DFT results

compound	case	method	remark	result
Si(111):F (1 F per top Si)	etch step (*Si)3SiF + MeOH(g) → (*Si)3Si(OCH3) + HF(g) (MeOH replacing F), periodic slab with a lateral area of 1.15 nm²	r2SCAN+rVV10	-	final-state length of the newly formed Si–O bond 1.63 Å
hydroxylated (101) face of α-cristobalite (SiO2) bearing 4.9 Q³ silanols per nm²	etch step (*O)3Si(CF3) + H2O(g) → (*O)3Si(OH) + CHF3(g) (H2O replacing CF3), periodic slab with a lateral area of 1.63 nm²	r2SCAN+rVV10	-	final-state length of the newly formed Si–O bond 1.63 Å
amorphous Al2O3 with 7.2 OH per 100 Å² of surface	reaction O-H* + SiPh(OMe)3 → O-SiPh(OMe)2* + MeOH (SiPh(OMe)3 = trimethoxy(phenyl)silane), lateral cell area: 2.22 nm²	r2SCAN+rVV10	one patch of a glass that a learned potential made; the slab has a lower form	Si-O distance of the bond formed in the reaction, in the product geometry 1.63 Å
amorphous Si3N4 functionalized with NH2 (4.3/nm²) and NH (4.3/nm²)	etch step (*N)2(*NH)SiF + H2O(g) → (*N)(*NH)SiF(OH) + *NH (H2O breaking the Si-N back bond (to *N)), at the silicon atom that originally has one 1.61 Å Si-F bond and 1.70, 1.78 and 1.82 Å Si-N bonds, losing the 1.82 Å bond, 1.16 nm² per cell	r2SCAN+rVV10	its edge-sharing tetrahedra may be unusually reactive; one patch of a glass that a learned potential made; one site of one small amorphous model; the surface is metastable, as it has a lower form	final-state length of the newly formed Si–O bond 1.63 Å; final-state length of the newly formed N–H bond 1.02 Å
hydroxylated wurtzite ZnO(0001), with 5.6 bridging OH per nm²	reaction O-H* + SiH(NMe2)3 → O-SiH(NMe2)2* + HNMe2 (first ligand exchange), 1.08 nm² cell	r2SCAN+rVV10	the polar slab has an unscreened field	Si–O distance for the bond formed in the reaction, in the product 1.66 Å
amorphous HfO2 with 6.7 OH per 100 Å² of surface	reaction SiMe3(NHSiMe3) → SiMe3* + NHSiMe3* (SiMe3(NHSiMe3) = hexamethyldisilazane), lateral cell area: 1.19 nm²	r2SCAN+rVV10	a product has no bond to the surface, and might desorb; one patch of a glass that a learned potential made	Si-O distance of the bond formed in the reaction, in the product geometry 1.67 Å; N-Hf distance of the bond formed in the reaction, in the product geometry 2.08 Å